DFT results

r2SCAN gives AgBiGe2S6 (C2/c) an energy above hull of 53 meV/atom, a cohesive energy of 3.39 eV/atom, a density of 4.59 g/cm³ and a formation energy with spin-orbit coupling of -0.290 eV/atom.

r2SCAN gives Li3PrAs2 (P-3m1) (remark: 4f levels left out) an energy above hull of 0.0 meV/atom and a density of 4.59 g/cm³.